Computed values

We ran DFT (PBEsol) on AgAlSnS4 (C2) and found that its harmonic mean of the directional hole effective masses is 1.126 m0.

When ZrPd8 (I4/mmm) is calculated with GFN1-xTB (tight binding), the V/N is 16.6 Å³ per atom.

We ran DFT (PBEsol) on MgCu2SiTe3S (Pc) and found that its E_f is -0.34 eV atom⁻¹.

When moganite (SiO2) (C2/c) (-0.8% biaxial strain in the (010) plane) is calculated with r2SCAN meta-GGA, the harmonic mean of the directional hole effective masses is 3.131 m0, the E_strained − E_unstrained is 0.794 meV per atom and the avg. in-plane stress (+ = tension) is -0.754 GPa.